Calculated properties

compound; case; method; remark; E_b,p (classical, CC diagram, q = 0 before capture) [eV]; Marcus activation energy for hole capture by the defect in charge state 0 [eV]
m-HfO2; point defect B_Hf, μ_tot(q = +1) = 2 μB, μ_tot(q = 0) = 1 μB; HSE06; "it has rearranged away from the named sites; the same atoms are lower as another defect; the carrier changes its orbital on the way; the host also self-traps holes; from an extrapolated curve; such barriers missed their lab check, and real ones can be far lower"; 0.11; 0.12